Simulation summary

monoclinic CuBSeS in Cc, No. 9 | derived from AMSET without the carriers' screening of phonons (r2SCAN's bands fitted to HSE06's, with spin-orbit coupling), and from the phonons' Boltzmann equation (r2SCAN) | maximum n-type thermoelectric figure of merit at 600 K (κ_L scaled from 300 K) 0.205